1. monoclinic ZrO2 (P21/c), Ru on Zr's site, charge +2, spin 1, about C1 symmetry, nucleus: Ru with 7 O at 1.84 to 2.15 Å, part of the defect and with the most spin: HSE (remark: transition-metal guests' couplings missed their lab check; the ground state is unsure; the orbital term is left out, and may be large) ¹⁰¹Ru HFC tensor eigenvalue with the smallest absolute value 46.8 MHz, A(¹⁰¹Ru) principal component of intermediate magnitude 65.6 MHz, A(¹⁰¹Ru) principal component of largest magnitude 81.4 MHz, A_iso,cp(¹⁰¹Ru) 20.7 MHz